DFT results

(001)-oriented LuSbTe surface in P4/nmm by r2SCAN+rVV10 => work function φ 5.6 eV
(110)-oriented YAuBi surface in F-43m by r2SCAN+rVV10 => work function φ 4.0 eV
(101)-oriented ReP2 surface in Pnnm by r2SCAN => work function φ 5.1 eV
(100)-oriented LaIrSi3 surface in I4mm by r2SCAN => work function φ 4.0 eV
(103)-oriented NaNi2P2 surface in I4/mmm, no spin by PBE => work function φ 3.8 eV
(11-21)-oriented lanthanum disilicide surface in P6/mmm by PBE => work function φ 3.2 eV
(110)-oriented CsRbPtGe surface in P2_1/m by r2SCAN+rVV10 => work function φ 1.6 eV
(141)-oriented Pt3P2 surface in Ibam by r2SCAN => work function φ 5.2 eV
(010)-oriented Ba3Cu2Au2 surface in Immm by PBE => work function φ 2.2 eV
(210)-oriented HfIrSi surface in Pnma by r2SCAN => work function φ 4.5 eV
La2RuRhGe2 in P-4m2, (001) surface by r2SCAN => work function φ 2.1 eV
(101)-oriented Ta2Be surface in I4/mcm by r2SCAN => work function φ 4.0 eV
(001)-oriented BaNiS2 surface in P4/nmm, no spin by PBE => work function φ 4.0 eV
(103)-oriented CsPt2B2 surface in I4/mmm by r2SCAN+rVV10 => work function φ 3.4 eV
(001)-oriented D022 TaPd3 surface by r2SCAN+rVV10 => work function φ 4.3 eV
(001)-oriented CsIr2B2 surface in I4/mmm by r2SCAN+rVV10 => work function φ 1.6 eV